[HSE06 hybrid DFT] zinc-blende GaAs (F-43m), vacancy of Ga next to interstitial H, charge -1, spin 1/2, about Cs symmetry, nucleus: As with 4 Ga at 2.45 to 2.47 Å, 4.15 Å from the atom with the most spin, mean of 2 alike (remark: probably depends on the cell's size; rough, as it's sensitive to the k-mesh): ⁷⁵As nuclear quadrupole coupling constant = 9.08 MHz, asymmetry parameter η = 0.28